Sb2S3 (antimony sulfide) (space group C2/m, No. 12) | DFT-LDA (remark: doubtful: it includes the strain energy of another functional's geometry) | ΔEf -0.32 eV atom⁻¹; vs measured: Sb2S3 (amorphous): formation enthalpy -147.3 kJ/mol (298 K, orange)